{"compound": "CaYPt", "space_group": "P-62m", "method": "r²SCAN", "on-site magnetic moment m_Y [μ_B]": 0.06}